Calculated properties

With HSE, we obtain for Sn2SeS (space group P21/m, No. 11) a calculated band gap of 0.94 eV. With r²SCAN+rVV10, we obtain for GaCu3K2Se4 (space group C222, No. 21) a density of 5.05 g/cm³ and a cohesive energy of 3.53 eV/atom. Calculations on HfNa2Te3 (space group C2/m, No. 12) with r²SCAN yield a net magnetic moment of 0.00 μB per atom. With HSE, we obtain for HgCu2GeTe2Se2 (space group C2, No. 5) a calculated least direct gap of 0.42 eV and a calculated band gap with spin-orbit coupling of 0.31 eV.